Calculated properties

HfO2 in Pca21, Sc on Hf's site next to Y on Hf's site / HSE06 (remark: the host may rearrange around Sc_Hf–Y_Hf(+1); a lower state of Sc_Hf–Y_Hf(+1) may be missing; the host may rearrange around Sc_Hf(+1); the host may rearrange around Y_Hf(+1)) / binding energy (positive if they attract) (Fermi level at the host's own trapped hole's level): 0.55 eV